Compound; Symmetry; Case; Theory; Remark; Result
In6ReO12; R-3; neutral O vacancy (3-fold site), 38-atom cell; r2SCAN; -; total magnetization of the cell 3.97 Bohr magnetons
MoMn₂Al; Fm3̄m, cubic; -; PBEsol; -; "N(E) within ~0.2 eV of EF 0.790 states/eV per atom; average band velocity magnitude at EF 2.477 10⁵ m/s; degree of spin polarisation around EF -69.52 %; maximum site-projected spin moment 0.640 Bohr magnetons"
V₄SbSe₈(001) surface; F4̄3m, cubic; 15.3 Å film; optPBE-vdW; -; "N(E) within ~0.2 eV of EF 0.542 states/eV per atom; degree of spin polarisation around EF 77.87 %; maximum site-projected spin moment 1.903 Bohr magnetons"
TaNb₂Se₆H₃; Cm, monoclinic; -; PET-MAD-S 1.6+D3(BJ) (machine-learned potential); -; formation energy from the elements -0.82 eV/atom
Hf₂WTiO₈; Pm, monoclinic; Nb substituting for Hf (Nb_{Hf}) (site 1 of 2), 1 in 4; vdW-DF-C09; -; "N(E) within ~0.4 eV of EF 0.454 states/eV per atom; degree of spin polarisation around EF 11.07 %; total magnetization of the cell 1.025 Bohr magnetons; maximum site-projected spin moment 0.467 Bohr magnetons"
CmCl₃(0001) surface; P6₃/m, hexagonal; 6.2 Å film; HISS; -; calculated electronic band gap 5.36 eV
Ta₃NbO₁₀; Pm, monoclinic; -; rSCAN; doubtful: it includes the strain energy of another functional's geometry; energy of mixing ΔE_mix (reference states: Ta₂O₅ and Nb₂O₅, both in space group Pbam) 0.315 meV per atom
CaLaPd₅As₂; P4/mmm, tetragonal; neutral Pd interstitial (Pdᵢ), 36-atom cell; r2SCAN; -; max. displacement of host atoms 0.783 Å
V₃Mo₅; Im3̄m, cubic; neutral vacancy on the Mo sublattice (v_{Mo}) (next to 8 Mo), 32-atom cell, Mo-rich; r2SCAN+SOC; doubtful: the cell, or its vacuum, may be too small for this result; energy of formation 3.77 eV
Zr₃FeAl₃Si₂(101̄0) surface; P6̄2m, hexagonal; 22.8 Å film; HSE06; doubtful: it includes the strain energy of another functional's geometry; γ_surf 1.57 J m-2
WPt₄Cu₃; I4/mmm, tetragonal; -; LDA; -; N(E) within ~0.2 eV of EF 0.541 states/eV per atom
TaWV2Se8; Imm2; Sb substituting for V, 1 in 4; rVV10; doubtful: the cell isn't fully relaxed; "N(E) within ~0.4 eV of EF 0.563 states/eV per atom; degree of spin polarisation around EF 3.94 %; total magnetization of the cell 2.717 Bohr magnetons; maximum site-projected spin moment 0.961 Bohr magnetons"